rev-vdW-DF2 run on Rh(211) slab with an OH adsorbate layer, simulation cell of 1.07 nm² in the surface plane finished: mean formation energy per adsorbate at 0.9 per nm², against H2O(g) and H2(g) = -0.58 eV, mean formation energy per adsorbate at 3.7 per nm², against H2O(g) and H2(g) = -0.45 eV, mean formation energy per adsorbate at 5.6 per nm², against H2O(g) and H2(g) = -0.33 eV, mean formation energy per adsorbate at 7.5 per nm², against H2O(g) and H2(g) = -0.27 eV, mean formation energy per adsorbate at 11.2 per nm², against H2O(g) and H2(g) = -0.20 eV, mean formation energy per adsorbate at 15.0 per nm², against H2O(g) and H2(g) = -0.05 eV
rev-vdW-DF2//r²SCAN+rVV10 run on model SiOCH: methylated a-SiO2, 2.8 Si-CH3 nm⁻², 1.4 OH nm⁻², reaction OH* + EtOH → OEt* + H2O (EtOH = ethanol), lateral cell area: 1.45 nm² (remark: not checked against measurements; one patch of a glass that a learned potential made; the slab may have a lower form) finished: E(adsorbed products) − E(separated reactants) = -0.48 eV, ΔE_rxn (separated reactants → separated products) = -0.18 eV, desorption energy of the gaseous by-product = 0.30 eV
optB88-vdW//rev-vdW-DF2 run on Mo(110) slab with a CH3C adsorbate layer, simulation cell of 1.12 nm² in the surface plane finished: mean formation energy per adsorbate at 8.9 per nm², against CH4(g) and H2(g) = 1.12 eV, mean formation energy per adsorbate at 9.8 per nm², against CH4(g) and H2(g) = 1.31 eV, mean formation energy per adsorbate at 10.7 per nm², against CH4(g) and H2(g) = 1.48 eV
r2SCAN run on flat, uncovered fcc-Cu(511) surface without adsorbates, 1×1 lateral periodicity (remark: not checked against measurements) finished: share of reflected electrons that change band = 0.00
r2SCAN run on underdense amorphous InGaZnO4 of density 5.53 g/cm³, O atom (neighbours Ga at 1.81 Å (which has 4 O), Zn at 1.97 Å (4 O), In at 2.15 Å (5 O); 2.81 Å from the defect) at an O vacancy (charge +1; the missing O was bonded to 2 In and 1 Ga; nearest metals Ga at 1.3 Å, In at 1.9 Å, In at 2.7 Å, Ga at 3.3 Å and Zn at 3.6 Å) (remark: a learned potential made the glass; this form is never the stable one in HSE06) finished: spin-up minus spin-down s-electron count in the atomic PAW sphere = 0.003 electrons, spin-up minus spin-down p occupancy of the atom's PAW sphere = 0.052 electrons
r2SCAN run on amorphous In-Zn mixed oxide with a molar In-to-Zn ratio of 1:2, O atom (bonded to 1 In and 3 Zn; 3.37 Å from the defect) at an O vacancy (charge 0; the missing O was bonded to 2 In and 2 Zn; nearest metals In at 2.0 Å, Zn at 2.0 Å, Zn at 2.1 Å, In at 2.4 Å and Zn at 3.4 Å) (remark: not checked against measurements; a learned potential made the glass; it may ionize in a larger cell; with the core hole its sign may differ) finished: initial-state O 1s core-level shift (CLS) from the mean O binding energy in the defect-free film = -0.34 eV, O 1s binding energy shift in the initial-state approximation, relative to the same atom without the defect = -0.05 eV
r²SCAN+rVV10//rev-vdW-DF2 run on the reaction AlH2* + CuI* → AlH2I* + Cu* on Al-terminated θ-CuAl2(001) (remark: this method puts whole depositions too far uphill; the surface itself rearranges) finished: ΔrE for separately adsorbed species = 0.13 eV
rev-vdW-DF2//r²SCAN+rVV10 run on amorphous Al2O3 surface with an OH density of 7.2 nm⁻², reaction [C4H9O3P]H* + HfCl4 → [C4H9O3P]HfCl3* + HCl at a full inhibitor layer of butylphosphonic acid (bound by BuPO3H2 + OH* → PC4H10O3* + H2O; 5.4 per nm²), less one molecule per cell,, lateral cell area: 1.11 nm² (remark: not checked against measurements; one patch of a glass that a learned potential made; the reference layer relaxed to a lower form; the slab has a lower form) finished: apparent activation energy relative to the separated reactants = -0.06 eV, surface reaction barrier starting from the adsorbed state = 0.62 eV
harmonic transition-state theory on r²SCAN+rVV10//rev-vdW-DF2 run on the reaction IrCp(CO)2* + O* → Ir(CO)2* + cyclo[CH(O)CHCHCHCH]* on Ir(111) (remark: the same calculation in rev-vdW-DF2 missed its lab check on barriers; the saddle is only one stage's, and another may be higher; DFT didn't follow the whole path) finished: 200 °C forward rate constant per site at unit coverages, log10(k/s⁻¹) = -3.8, 300 °C forward rate constant per site at unit coverages, log10(k/s⁻¹) = -0.7, 400 °C forward rate constant per site at unit coverages, log10(k/s⁻¹) = 1.4, log10 kb (s⁻¹ per site, unit coverages) at 300 °C = 1.4
rev-vdW-DF2 run on CHCHC* → CCHC* + H* on Ru(0001) (remark: not checked against measurements) finished: ΔrE for separately adsorbed species = 0.09 eV
PBE0-D3(BJ)/SMD//B3LYP-D4 run on HO2⁻-induced Mo–O scission in MoO2(OH)-OMoO2OH (a cluster mimicking MoO3) in aqueous medium via a pathway that preserves the reagent's O–O bond, extra explicit waters: 3, etchant: 1 M, path: new group binds to the metal first (remark: this method missed its lab check; the vibrations don't confirm a saddle; the metal has fewer neighbors than in many solids, so may react far more easily than its film; the metal may hold too few waters; ωB97M-V's barriers on metals are below measured ones; forms with a further bridge, which can be much lower, were left out) finished: largest free energy barrier at 25 °C measured from the reactants or any preceding minimum = 58.0 kJ mol⁻¹, per-bond log10 TST rate (rate in s⁻¹) for 1 M etchant at T = 25 °C = 2.6
RPBE run on interstitial N at the Σ5 (210)[001] symmetric tilt grain boundary in L12 Al3Sc, one solute atom per 1.12 nm² (remark: not checked against measurements) finished: change in Griffith work of interfacial separation per solute atom (Rice-Wang, negative if embrittling), solute at the energetically preferred site on either fracture surface = -0.61 eV